Computed values

When the recoil ejection of Ga(OH2) from the surface of initially bare amorphous InGaZnO4 surface modified by 12.0 added HCl per nm² (whole Ga(OH2) group kicked along the outward surface normal, 4 Ga–O bonds to the surface, group's Ga atom 6.90 Å below the topmost atom, 1.16 nm² cell, 0 K) is calculated with r2SCAN molecular dynamics (remark: not checked against measurements; may be off, as the trajectory didn't conserve energy well; a learned potential made the glass), the estimated outward kinetic energy of the ejected GaCl(OH)2 after a recoil of 20.41 eV is 6.98 eV.